Simulation summary

Within r2SCAN meta-GGA, monoclinic K2NaTlO3 (P2_1/c) is found to have a main component Vzz of the EFG tensor at Na of 0.94 ×10²¹ V/m², a η of the EFG at Na of 0.11, a magnitude of the Na quadrupole coupling constant of 2.37 MHz, a highest pure quadrupole resonance frequency of sodium of 1.19 MHz, a main component Vzz of the EFG tensor at Tl of 34.2 ×10²¹ V/m² and a η of the EFG at Tl of 0.72.
Within r2SCAN+rVV10, La2SeS (R-3m) is found to have a main component Vzz of the EFG tensor at La of 0.16 ×10²¹ V/m², a η of the EFG at La of 0.00, a magnitude of the La quadrupole coupling constant of 0.781 MHz, a highest pure quadrupole resonance frequency of lanthanum of 0.167 MHz, a main component Vzz of the EFG tensor at Se of 0.05 ×10²¹ V/m² and a η of the EFG at Se of 0.00.
Within r2SCAN meta-GGA, Ag2Ga2Se3S (C2) is found to have a main component Vzz of the EFG tensor at Ag of 6.13 ×10²¹ V/m², a η of the EFG at Ag of 0.59, a main component Vzz of the EFG tensor at Ga of 0.153 ×10²¹ V/m², a η of the EFG at Ga of 0.66, a magnitude of the Ga quadrupole coupling constant of 0.631 MHz and a highest pure quadrupole resonance frequency of gallium of 0.337 MHz.
Gd2CBr (P63/mmc) was studied in r2SCAN meta-GGA, where its main component Vzz of the EFG tensor at Gd equals 10.2 ×10²¹ V/m², its η of the EFG at Gd equals 0.00, its magnitude of the Gd quadrupole coupling constant equals 312 MHz, its highest pure quadrupole resonance frequency of gadolinium equals 156 MHz, its main component Vzz of the EFG tensor at C equals 0.52 ×10²¹ V/m² and its η of the EFG at C equals 0.00.
Within r2SCAN meta-GGA, trigonal Ba6RhPtAu (P-31c) is found to have a main component Vzz of the EFG tensor at Ba of -6.34 ×10²¹ V/m², a η of the EFG at Ba of 0.78, a magnitude of the Ba quadrupole coupling constant of 36.2 MHz, a highest pure quadrupole resonance frequency of barium of 19.8 MHz, a main component Vzz of the EFG tensor at Rh of -0.55 ×10²¹ V/m² and a η of the EFG at Rh of 0.00.
orthorhombic La2YRhPd2Sn3 (Amm2) was studied in r2SCAN meta-GGA, where its main component Vzz of the EFG tensor at La equals 6.50 ×10²¹ V/m², its η of the EFG at La equals 0.33, its magnitude of the La quadrupole coupling constant equals 32.4 MHz, its highest pure quadrupole resonance frequency of lanthanum equals 6.86 MHz, its main component Vzz of the EFG tensor at Y equals 1.24 ×10²¹ V/m² and its η of the EFG at Y equals 0.08.
trigonal HgNpVI6 (P312) was studied in r2SCAN+U+rVV10, where its main component Vzz of the EFG tensor at V equals -0.43 ×10²¹ V/m², its η of the EFG at V equals 0.00, its magnitude of the V quadrupole coupling constant equals 0.545 MHz, its highest pure quadrupole resonance frequency of vanadium equals 0.117 MHz, its main component Vzz of the EFG tensor at I equals -21.2 ×10²¹ V/m² and its η of the EFG at I equals 0.27.
tetragonal Cs2PbBr2Cl4 (I4/mmm) was studied in r2SCAN+rVV10, where its main component Vzz of the EFG tensor at Cs equals 0.48 ×10²¹ V/m², its η of the EFG at Cs equals 0.00, its magnitude of the Cs quadrupole coupling constant equals 0.040 MHz, its highest pure quadrupole resonance frequency of cesium equals 0.009 MHz, its main component Vzz of the EFG tensor at Pb equals -5.35 ×10²¹ V/m² and its η of the EFG at Pb equals 0.00.
orthorhombic FeGaGe (Fddd) was studied in r2SCAN meta-GGA, where its main component Vzz of the EFG tensor at Ge equals -14.7 ×10²¹ V/m², its η of the EFG at Ge equals 0.40, its magnitude of the Ge quadrupole coupling constant equals 69.4 MHz and its highest pure quadrupole resonance frequency of germanium equals 11.4 MHz.
Within r2SCAN meta-GGA, monoclinic Ca2Ir2ZnIn3 (Cm) is found to have a main component Vzz of the EFG tensor at Zn of 4.93 ×10²¹ V/m², a η of the EFG at Zn of 0.22, a magnitude of the Zn quadrupole coupling constant of 14.5 MHz and a highest pure quadrupole resonance frequency of zinc of 4.32 MHz.
Within r2SCAN meta-GGA, monoclinic Zn2Si2SbAs3 (C2) is found to have a main component Vzz of the EFG tensor at Sb of -24.6 ×10²¹ V/m², a η of the EFG at Sb of 0.76, a magnitude of the Sb quadrupole coupling constant of 323 MHz and a highest pure quadrupole resonance frequency of antimony of 88.9 MHz.
Within r2SCAN meta-GGA, LaMg8 (I4/mmm) is found to have a main component Vzz of the EFG tensor at La of -3.92 ×10²¹ V/m², a η of the EFG at La of 0.00, a magnitude of the La quadrupole coupling constant of 19.5 MHz and a highest pure quadrupole resonance frequency of lanthanum of 4.18 MHz.
rhombohedral YPd4Ga2Al (R-3m) was studied in r2SCAN meta-GGA, where its main component Vzz of the EFG tensor at Y equals -2.33 ×10²¹ V/m², its η of the EFG at Y equals 0.00, its main component Vzz of the EFG tensor at Ga equals 6.60 ×10²¹ V/m², its η of the EFG at Ga equals 0.00, its magnitude of the Ga quadrupole coupling constant equals 27.3 MHz and its highest pure quadrupole resonance frequency of gallium equals 13.6 MHz.
Within r2SCAN meta-GGA, Pt2FeAl (P4/mmm) is found to have a main component Vzz of the EFG tensor at Fe of 5.55 ×10²¹ V/m², a η of the EFG at Fe of 0.00, a main component Vzz of the EFG tensor at Al of -0.81 ×10²¹ V/m², a η of the EFG at Al of 0.00, a magnitude of the Al quadrupole coupling constant of 2.86 MHz and a highest pure quadrupole resonance frequency of aluminum of 0.857 MHz.
WMo3Te2Se4S2 (P3m1) was studied in r2SCAN+rVV10, where its main component Vzz of the EFG tensor at W equals -9.22 ×10²¹ V/m² and its η of the EFG at W equals 0.00.
Within r2SCAN+rVV10, orthorhombic Cu2At3 (Imm2) is found to have a main component Vzz of the EFG tensor at Cu of -1.05 ×10²¹ V/m², a η of the EFG at Cu of 0.05, a magnitude of the Cu quadrupole coupling constant of 5.58 MHz and a highest pure quadrupole resonance frequency of copper of 2.79 MHz.
Within r2SCAN meta-GGA, rhombohedral Sr2Ca(BO3)2 (R-3m) is found to have a main component Vzz of the EFG tensor at O of -4.76 ×10²¹ V/m², a η of the EFG at O of 0.82, a magnitude of the O quadrupole coupling constant of 2.94 MHz and a highest pure quadrupole resonance frequency of oxygen of 0.802 MHz.
triclinic Ag2Ga4Al3 (P-1) was studied in r2SCAN meta-GGA, where its main component Vzz of the EFG tensor at Ag equals -3.64 ×10²¹ V/m² and its η of the EFG at Ag equals 0.56.
Within r2SCAN+rVV10, trigonal AgSb2 (P-3m1) is found to have a main component Vzz of the EFG tensor at Ag of -0.64 ×10²¹ V/m², a η of the EFG at Ag of 0.00, a main component Vzz of the EFG tensor at Sb of 0.78 ×10²¹ V/m², a η of the EFG at Sb of 0.00, a magnitude of the Sb quadrupole coupling constant of 10.2 MHz and a highest pure quadrupole resonance frequency of antimony of 3.05 MHz.
Within r2SCAN meta-GGA, orthorhombic CsTm2Cu3Se5 (Cmcm) is found to have a main component Vzz of the EFG tensor at Cs of 8.49 ×10²¹ V/m², a η of the EFG at Cs of 0.53, a magnitude of the Cs quadrupole coupling constant of 0.704 MHz and a highest pure quadrupole resonance frequency of cesium of 0.146 MHz.
Within r2SCAN meta-GGA, orthorhombic LaPdZnAl2 (Imm2) is found to have a main component Vzz of the EFG tensor at La of 8.41 ×10²¹ V/m², a η of the EFG at La of 0.27, a magnitude of the La quadrupole coupling constant of 41.9 MHz, a highest pure quadrupole resonance frequency of lanthanum of 8.91 MHz, a main component Vzz of the EFG tensor at Pd of 1.71 ×10²¹ V/m² and a η of the EFG at Pd of 0.35.
orthorhombic HfSe5 (Cmcm) was studied in r2SCAN+rVV10, where its main component Vzz of the EFG tensor at Hf equals -3.36 ×10²¹ V/m², its η of the EFG at Hf equals 0.48, its magnitude of the Hf quadrupole coupling constant equals 274 MHz and its highest pure quadrupole resonance frequency of hafnium equals 57.3 MHz.
Co3RuAl4 (P4/mmm) was studied in r2SCAN meta-GGA, where its main component Vzz of the EFG tensor at Ru equals 2.38 ×10²¹ V/m², its η of the EFG at Ru equals 0.91, its magnitude of the Ru quadrupole coupling constant equals 26.5 MHz and its highest pure quadrupole resonance frequency of ruthenium equals 7.12 MHz.
Within r2SCAN meta-GGA, tetragonal TaNi14Si (P4/mmm) is found to have a main component Vzz of the EFG tensor at Ta of -6.44 ×10²¹ V/m², a η of the EFG at Ta of 0.00, a magnitude of the Ta quadrupole coupling constant of 493 MHz, a highest pure quadrupole resonance frequency of tantalum of 106 MHz, a main component Vzz of the EFG tensor at Si of -0.55 ×10²¹ V/m² and a η of the EFG at Si of 0.00.